rutile TiO2 in P4_2/mnm, tetragonal, Rh_Ti, magnetic moment 2 μB in charge state +1 and 1 μB in charge state 0, metastable configuration in charge states +1 and 0 by DD-r2SCAN (remark: depends on the cell's size; such values missed their lab check) => free-to-bound emission linewidth at 0 K (electron capture in charge state +1) 0.47 eV
4H-SiC, P_C-Ti_Si, on the quasi-cubic site of C and the quasi-cubic site of Si, net spin 0 μB at charge +1 and 1 μB at charge 0 by r2SCAN (remark: such values missed their lab check) => emission linewidth at 0 K for hole capture by the 0 charge state 0.37 eV
cubic MgO in Fm-3m, cubic, Fe_Mg, total spin moment of 5 μB in the +1 charge state and 4 μB in the 0 charge state by HISS (remark: such values missed their lab check) => emission linewidth at 0 K for hole capture by the 0 charge state 0.75 eV
Si-I, Au_Si-Mn_i, total spin moment of 4 μB in the 0 charge state and 5 μB in the -1 charge state by HSE06 (remark: such values missed their lab check) => free-to-bound emission linewidth at 0 K (electron capture in charge state 0) 0.10 eV, emission linewidth at 0 K for hole capture by the -1 charge state 0.10 eV
monoclinic HfO2 in P2_1/c, monoclinic, Ba_Hf-Ta_Hf, μ_tot(q = 0) = 1 μB, μ_tot(q = -1) = 0 μB, q = -1 in a metastable atomic configuration by DD-r2SCAN (remark: one charge is never the lowest (negative U); such values missed their lab check) => free-to-bound emission linewidth at 0 K (electron capture in charge state 0) 0.56 eV
wurtzite AlN in P63mc, Cr on Al's site, net spin 3 μB at charge 0 and 4 μB at charge -1 by r2SCAN (remark: such values missed their lab check) => free-to-bound emission linewidth at 0 K (electron capture in charge state 0) 0.57 eV, emission linewidth at 0 K for hole capture by the -1 charge state 0.56 eV
α-quartz SiO2, Zr_Si-V_O, total spin moment of 0 μB in the 0 charge state and 1 μB in the -1 charge state by DD-r2SCAN (remark: such values missed their lab check) => free-to-bound emission linewidth at 0 K (electron capture in charge state 0) 0.60 eV, emission linewidth at 0 K for hole capture by the -1 charge state 0.62 eV
cubic diamond (C), Si_C-V_C, total spin moment of 2 μB in the 0 charge state and 1 μB in the -1 charge state by HISS (remark: such values missed their lab check) => free-to-bound emission linewidth at 0 K (electron capture in charge state 0) 0.42 eV, emission linewidth at 0 K for hole capture by the -1 charge state 0.18 eV
zinc-blende CdTe in F-43m, cubic, Te_i, total spin moment of 1 μB in the +1 charge state and 0 μB in the 0 charge state by HSE06 (remark: such values missed their lab check) => free-to-bound emission linewidth at 0 K (electron capture in charge state +1) 0.08 eV
ZrSiO4 in I41/amd, La on Zr's site, net spin 1 μB at charge 0 and 0 μB at charge -1 by DD-r2SCAN (remark: such values missed their lab check) => free-to-bound emission linewidth at 0 K (electron capture in charge state 0) 0.68 eV
HfZrO4 in Pc, monoclinic, V_O-H_i, at an O site coordinated by 2 Hf and 2 Zr (mean distance 2.19 Å), magnetic moment 0 μB in charge state -1 and 1 μB in charge state -2, metastable configuration in charge state -2 by r2SCAN (remark: one charge would lose its carrier to a band; the host also self-traps holes; such values missed their lab check) => emission linewidth at 0 K for hole capture by the -2 charge state 0.46 eV
C-type Y2O3, Co_Y, Y site type: 6 × O at mean 2.28 Å, spin polarization 6 μB at q = +2 and 5 μB at q = +1, metastable minimum used for q = +1 by HSE06 (remark: the same atoms are lower as another defect; the spin is unsure; a lower electronic state was found; such values missed their lab check) => free-to-bound emission linewidth at 0 K (electron capture in charge state +2) 0.54 eV
zinc-blende GaAs in F-43m, cubic, Se_As-H_i, μ_tot(q = +2) = 0 μB, μ_tot(q = +1) = 1 μB, q = +1 in a metastable atomic configuration by DD-r2SCAN (remark: one charge is never the lowest (negative U); the pair isn't bound at some charges; such values missed their lab check) => emission linewidth at 0 K for hole capture by the +1 charge state 0.20 eV
beta-Si3N4 in P63/m, Ti on Si's site next to a vacancy of N, on the N site with 3 Si neighbours at a mean 1.73 Å, net spin 0 μB at charge -1 and 1 μB at charge -2, in a metastable form at charge -2 by HSE06 (remark: such values missed their lab check) => free-to-bound emission linewidth at 0 K (electron capture in charge state -1) 0.54 eV, emission linewidth at 0 K for hole capture by the -2 charge state 0.54 eV
α-Al2O3, V_O-V_O, total spin moment of 1 μB in the +3 charge state and 0 μB in the +2 charge state by r2SCAN (remark: one charge is never the lowest (negative U); a lower electronic state was found; the pair isn't bound at some charges; such values missed their lab check) => free-to-bound emission linewidth at 0 K (electron capture in charge state +3) 0.69 eV
zinc-blende GaP, Re_Ga, total spin moment of 1 μB in the +1 charge state and 0 μB in the 0 charge state by DD-r2SCAN (remark: such values missed their lab check) => free-to-bound emission linewidth at 0 K (electron capture in charge state +1) 0.13 eV, emission linewidth at 0 K for hole capture by the 0 charge state 0.12 eV
wurtzite GaN in P63mc, As on N's site next to interstitial N, net spin 1 μB at charge 0 and 0 μB at charge -1 by r2SCAN (remark: the pair isn't bound at some charges; such values missed their lab check) => emission linewidth at 0 K for hole capture by the -1 charge state 0.36 eV
wurtzite ZnO in P63mc, Au on Zn's site, net spin 1 μB at charge +2 and 0 μB at charge +1 by HISS (remark: such values missed their lab check) => free-to-bound emission linewidth at 0 K (electron capture in charge state +2) 0.44 eV
sinoite (Si2N2O), Sc_Si, total spin moment of 1 μB in the 0 charge state and 0 μB in the -1 charge state by HISS (remark: such values missed their lab check) => free-to-bound emission linewidth at 0 K (electron capture in charge state 0) 0.66 eV
InGaZnO4 in P2/m, Ga on Zn's site next to W on In's site, with its cations ordered, on the In site with 6 O neighbours at a mean 2.19 Å, net spin 1 μB at charge +3 and 2 μB at charge +2 by DD-r2SCAN (remark: the pair isn't bound at some charges; such values missed their lab check) => emission linewidth at 0 K for hole capture by the +2 charge state 0.51 eV
fluorite CeO2, V_O, total spin moment of 1 μB in the +1 charge state and 2 μB in the 0 charge state by r2SCAN (remark: such values missed their lab check) => emission linewidth at 0 K for hole capture by the 0 charge state 0.28 eV
monoclinic Ga2O3, Li_Ga-V_O, with the O site 3-coordinated by Ga (⟨d⟩ = 1.91 Å) and the Ga site 6-coordinated by O (⟨d⟩ = 2.00 Å), net spin moment 1 μ_B at q = -1, 0 μ_B at q = -2, q = -2 metastable by DD-r2SCAN (remark: one charge is never the lowest (negative U); one vibration describes it poorly; the host also self-traps holes; such values missed their lab check) => emission linewidth at 0 K for hole capture by the -2 charge state 0.54 eV
BN in F-43m, Ni on B's site, net spin 3 μB at charge 0 and 2 μB at charge -1 by HSE06 (remark: such values missed their lab check) => free-to-bound emission linewidth at 0 K (electron capture in charge state 0) 0.52 eV, emission linewidth at 0 K for hole capture by the -1 charge state 0.50 eV
monoclinic ZrO2 in P2_1/c, monoclinic, C_i, total spin moment of 0 μB in the +2 charge state and 1 μB in the +1 charge state by DD-r2SCAN (remark: one charge is never the lowest (negative U); such values missed their lab check) => free-to-bound emission linewidth at 0 K (electron capture in charge state +2) 0.52 eV
hexagonal La2O3 in P-3m1, C on O's site, net spin 2 μB at charge +2 and 1 μB at charge +1 by r2SCAN (remark: one charge is never the lowest (negative U); the host also self-traps holes; such values missed their lab check) => emission linewidth at 0 K for hole capture by the +1 charge state 0.44 eV